Computed values

Calculations on cubic aluminum fluoride (Pm$\bar{3}$m) with DFT (LDA) yield an average electron effective mass of 0.56 m₀.

Calculations on trigonal ScYLa$_2$O$_6$ (P3m1) with DFT-PBE yield an average electron effective mass of 1.72 m₀.

With DFT-PBE, we obtain for M'-yttrium tantalate (P2/c) (under biaxial strain of -1% in the (010) plane) (remark: doubtful: the result may have an error that comes from the set-up or the analysis) an average electron effective mass of 1.79 m₀.

Calculations on TlGaS2 (I4/mcm) with DFT-PBEsol yield an average electron effective mass of 0.31 m₀.

With PBE+D3(BJ), we obtain for orthorhombic Al$_2$GaP$_2$Sb (Imm2) an average electron effective mass of 0.17 m₀.

With DFT-PBEsol, we obtain for LaYGa2O6 (P3m1) an average electron effective mass of 0.32 m₀.

Calculations on cubic lanthanum aluminate (under biaxial strain of -0.8% in the (001) plane) with PBEsol+D3(BJ) yield an average electron effective mass of 0.49 m₀.

Calculations on rhombohedral SnZn$_2$GeO$_6$ (R3) (under biaxial strain of +0.75% in the (0001) plane) with DFT-PBEsol yield an average electron effective mass of 0.20 m₀.

Calculations on rhombohedral AlGa$_3$Zn$_2$O$_8$ (R$\bar{3}$m) (+1.5% (0001) biaxial strain, out-of-plane dimension fixed) with DFT-PBEsol yield an average electron effective mass of 0.25 m₀.

Calculations on orthorhombic SnSi$_3$O$_8$ (Fmm2) (at 4 gigapascals) with DFT-PBE yield an average electron effective mass of 0.94 m₀.

With DFT-PBE, we obtain for monoclinic Cu$_5$YBa$_2$S$_6$ (C2/m) (under biaxial strain of +0.75% in the (100) plane) an average electron effective mass of 0.58 m₀.

With DFT-r2SCAN, we obtain for tetragonal HfBaO$_2$S (P4/mmm) (keeping the PbHfO$_2$S lattice) an average electron effective mass of 0.41 m₀.